Simulation summary

At the r²SCAN level, the (10-10) Ti7WRu6 surface in No. 148 shows a surface energy of 2.94 J/m².